Simulation summary

Q: What does PBEsol give for an isolated sheet of NiClBr?
A: The average in-plane Young's modulus of the sheet is 50.08 N/m and the largest local spin magnetic moment μ<sub>spin</sub> is 1.371 μ_B.

Task: estimate the PBEsol result for an isolated sheet of ordered HfNCl<sub>0.75</sub>Br<sub>0.25</sub>.
Answer: average in-plane Young's modulus of the sheet 148.7 N/m

Task: estimate the GFN1-xTB (tight binding) result for an isolated sheet of boron nitride.
Answer: average in-plane Young's modulus of the sheet 261.4 N/m

Q: What does PBE give for an isolated sheet of SnHgSeTe?
A: The average in-plane Young's modulus of the sheet is 9.97 N/m.